Calculated properties

P2 on Si-terminated C54-TiSi2(111)
functional: rev-vdW-DF2
remark: some starts fell apart, so it may be short-lived
shortest interfacial P–Si bond, adsorbate P to surface Si: 2.32 Å
shortest interfacial P–Ti bond, adsorbate P to surface Ti: 2.59 Å
internal P-P bond length of the adsorbate: 2.23 Å

PH/NiSi(111) with mixed Ni/Si termination
functional: rev-vdW-DF2
shortest interfacial P–Si bond, adsorbate P to surface Si: 2.33 Å
shortest interfacial P–Ni bond, adsorbate P to surface Ni: 2.38 Å
phosphorus–hydrogen bond length in the adsorbate: 1.44 Å

atomic P adsorbate on the Mo3Si(110) surface with Si termination
functional: rev-vdW-DF2
shortest interfacial P–Si bond, adsorbate P to surface Si: 2.45 Å
shortest interfacial P–Mo bond, adsorbate P to surface Mo: 2.49 Å

PH3 adsorbed on the Si-terminated (112) surface of tetragonal MoSi2
functional: rev-vdW-DF2
shortest interfacial P–Si bond, adsorbate P to surface Si: 2.36 Å
r_max(P–H), adsorbate-internal bonds: 1.43 Å

PH adsorbed on Si-terminated Mo5Si3(110)
functional: rev-vdW-DF2
remark: some starts fell apart, so it may be short-lived
shortest interfacial P–Si bond, adsorbate P to surface Si: 2.28 Å
shortest interfacial P–Mo bond, adsorbate P to surface Mo: 2.40 Å
phosphorus–hydrogen bond length in the adsorbate: 1.43 Å